Calculated properties

Calculations on a Ti4N5(100) slab [I4/m, No. 87] (d_slab = 13.2 Å) with BEEF-vdW yield a work function Φ of 3.72 eV.
Calculations on a TaNbMoP3(010) slab [Cm, No. 8] (d_slab = 9.8 Å) with AM05 yield a work function Φ of 3.98 eV.